Crystal & System & Theory & Remark & E$_{elec}$(products) − E$_{elec}$(reactants) [eV] & Δ$_{r}$G at 200 °C, p$_{i}$ = 1 bar for every gas [eV] & Δ$_{r}$G at 300 °C, p$_{i}$ = 1 bar for every gas [eV] & Δ$_{r}$G at 400 °C, p$_{i}$ = 1 bar for every gas [eV] \\
\hline
reaction HfCpCl3(g) + Si2H6(g) → HfSi(s) + cyclo[CH(SiH3)CHCHCHCH](g) + 3 HCl(g) & - & RPBE//rev-vdW-DF2 & this method missed its lab check, putting depositions too far uphill & 3.73 & 2.55 & 2.32 & 2.09 \\
Mo(C$_{6}$H$_{6}$)$_{2}$(g) + 8 O$_{3}$(g) → Mo(s) + 12 CO$_{2}$(g) + 6 H$_{2}$(g) & - & r2SCAN+rVV10//rev-vdW-DF2 & this method missed its lab check, putting depositions too far uphill & -62.16 & -68.34 & -69.50 & -70.66 \\
reaction 2 WOCl4(g) + B2H6(g) → W(s) + WO2Cl2(g) + 2 BCl3(g) + 3 H2(g) & - & rev-vdW-DF2 & this method missed its lab check, putting depositions too far uphill & -0.91 & -3.06 & -3.42 & -3.79 \\
the reaction Rh(EtCp)(chd)(g) + 13/2 O3(g) → Rh(s) + C6H6(g) + 7 CO2(g) + 11/2 H2O(g) & chd: 1,3-cyclohexadiene & optB88-vdW//rev-vdW-DF2 & this method missed its lab check, putting depositions too far uphill & -49.71 & -53.55 & -54.39 & -55.23 \\
reaction Ru(C6H6)(chd)(g) + 17/2 CH3OH(g) → Ru(s) + 17/2 CO(g) + 12 CH4(g) & chd: 1,3-cyclohexadiene & RPBE//rev-vdW-DF2 & this method missed its lab check, putting depositions too far uphill & -3.17 & -11.80 & -13.34 & -14.86 \\
reaction 2 Ni(iPr-dad)2(g) + 3 AlI3(g) → Ni2Al3(s) + 8 CH3CCH(g) + 8 HCN(g) + 15/2 H2(g) + 9 HI(g) & iPr-dad: 1,4-diisopropyl-1,4-diazabutadiene & optB88-vdW//rev-vdW-DF2 & this method missed its lab check, putting depositions too far uphill & 37.74 & 13.29 & 9.07 & 4.83 \\
overall deposition reaction MoCl$_{5}$(g) + 9/2 SiH$_{4}$(g) → MoSi$_{2}$(s) + 5/2 SiCl$_{2}$(g) + 9 H$_{2}$(g) & - & r2SCAN+rVV10//rev-vdW-DF2 & this method missed its lab check, putting depositions too far uphill & -0.85 & -4.54 & -5.23 & -5.94 \\
the reaction 1/3 [CuI]3(g) + 1/2 H2(g) → Cu(s) + HI(g) & - & rev-vdW-DF2 & this method missed its lab check, putting depositions too far uphill & 0.10 & 0.02 & 0.01 & 0.00 \\
reaction Cu(hfac)(vtms)(g) + 2 Al(C2H5)3(g) → CuAl2(s) + vtms(g) + 3/5 CHCCHCCF2(g) + 6 C2H4(g) + 2 CO(g) + 1/2 H2(g) + 24/5 HF(g) & hfac: hexafluoroacetylacetonate, vtms: vinyltrimethylsilane, SiC5H12 & r2SCAN+rVV10//rev-vdW-DF2 & this method missed its lab check, putting depositions too far uphill & 8.43 & -0.81 & -2.56 & -4.29 \\
reaction 2 Mo(C6H6)2(g) + 1/2 (CH3)2NNH2(g) → Mo2N(s) + 4 C6H6(g) + CH4(g) & - & rev-vdW-DF2 & this method missed its lab check, putting depositions too far uphill & -4.94 & -6.89 & -7.27 & -7.65 \\
reaction Ni(tmeda)Cl2(g) + 2 AlH3(N(CH3)3)(g) → Ni(s) + 2 AlCl(g) + 2 N(CH3)3(g) + 2 C2H2(g) + 2 HCN(g) + 8 H2(g) & tmeda: tetramethylethylenediamine & optB88-vdW//rev-vdW-DF2 & this method missed its lab check, putting depositions too far uphill & 11.03 & 0.42 & -1.43 & -3.30 \\
reaction 3/2 Pt(s) + O2(g) → 1/2 Pt3O4(s) & - & r2SCAN+rVV10//rev-vdW-DF2 & not checked against measurements & -2.03 & -1.09 & -0.90 & -0.72 \\
the reaction Co(Me-amd)2(g) + 2 HCHO(g) → Co(s) + 2 C2H2(g) + 4 HCN(g) + 2 CO(g) + 7 H2(g) & Me-amd: N,N'-dimethylacetamidinate & r2SCAN+rVV10//rev-vdW-DF2 & this method missed its lab check, putting depositions too far uphill & 13.24 & 3.56 & 1.94 & 0.29 \\
the reaction Ir(hfac)(CO)2(g) + HCOOH(g) → Ir(s) + 2 CF3CHO(g) + 4 CO(g) + 1/2 H2(g) & hfac: hexafluoroacetylacetonate & RPBE//rev-vdW-DF2 & this method missed its lab check, putting depositions too far uphill & 3.79 & -0.16 & -0.88 & -1.60 \\
reaction of 3 HfF₄(g) with 6 (CH₃)₂NNH₂(g) to give Hf₃N₄(s), 6 CH₃NCH₂(g), 2 NH₃(g) and 12 HF(g) & - & RPBE//rev-vdW-DF2 & this method missed its lab check, putting depositions too far uphill & 9.88 & 1.68 & 0.18 & -1.33 \\
reaction 2 Co(s) + SiH4(g) → Co2Si(s) + 2 H2(g) & - & optB88-vdW//rev-vdW-DF2 & not checked against measurements & -1.30 & -1.80 & -1.89 & -1.98 \\
the reaction 21/5 CuAl(s) + [CuI]3(g) → 4/5 Cu9Al4(s) + AlI3(s) & - & optB88-vdW//rev-vdW-DF2 & this method missed its lab check, putting depositions too far uphill & -3.97 & -2.98 & -2.79 & -2.61 \\
the reaction RuF5(g) + 4/3 Al(CH3)3(g) → RuAl(s) + 1/3 AlF3(g) + 4 CH3F(g) & - & optB88-vdW//rev-vdW-DF2 & this method missed its lab check, putting depositions too far uphill & -4.81 & -5.45 & -5.61 & -5.76 \\
reaction 28/5 CuAl(s) + [CuCl]4(g) → 16/15 Cu9Al4(s) + 2/3 [AlCl3]2(g) & - & rev-vdW-DF2 & this method missed its lab check, putting depositions too far uphill & -5.83 & -5.38 & -5.30 & -5.21 \\
reaction of 5 TiI₄(g) with 30 SiH₂Cl₂(g) to give Ti₅Si₃(s), 20 SiCl₃I(g), 16 H₂(g) and 7 SiH₄(g) & - & rev-vdW-DF2 & this method missed its lab check, putting depositions too far uphill & 3.35 & 0.56 & 0.14 & -0.30 \\